DFT results

compound  symmetry  method  energy separation between the two highest valence bands [eV]
Rb₂NaRhH₆  P3̄m1  DFT (r2SCAN)  0.00
AgSbOSe  P4/nmm  DFT (r2SCAN)  0.82
CuInSiS4  I-4  DFT (r2SCAN)  0.00
BaCO3  C2/m  DFT (r2SCAN)  0.13
LaHfO2N  I212121  DFT (r2SCAN)  0.46
Cs₂PdTeO₆  P3̄m1  DFT (r2SCAN)  0.08
TmCuW₂O₈  P2/c  DFT (r2SCAN)  0.18
perovskite BiRhO₃  -  DFT (r2SCAN)  0.00
KSmF₄  Pnma  DFT (r2SCAN)  0.00
C₁₂H₁₂Br₂N₈  C2/c  r2SCAN+rVV10  0.42
Ba₂NiPtO₆  P3̄m1  r2SCAN+U  0.00
NaTi₂SbO₆  P4mm  DFT (r2SCAN)  2.08
Cs₂TlIrBr₆  Fm3̄m  r2SCAN+rVV10  0.00
KPH₄  Cmcm  DFT (r2SCAN)  0.80
KAuO  I4/mmm  DFT (r2SCAN)  0.50
Y2SeS2  Immm  r2SCAN+rVV10  0.10